## bare Mo(110) versus 4H-SiC(0001), with one H on each top Si atom, initial uptake of Mo(CO)6 with no inhibitor, precursor at 10 Pa
transition-state theory on optB88-vdW//r2SCAN+rVV10 (no better than guessing on published processes) results
remark: r2SCAN+rVV10 missed its lab check on sticking probabilities; first steps on ideal surfaces, not a film's selectivity; this approach missed its lab check on selectivity; uptake on H-terminated SiC may be too low; uptake on Mo(110) may be too high
log10 of the uptake rate on Mo(110) over that on H-terminated SiC (150 °C): 16.7
log10 of the uptake rate on Mo(110) over that on H-terminated SiC (250 °C): 14.0
log10 of the uptake rate on Mo(110) over that on H-terminated SiC (350 °C): 12.1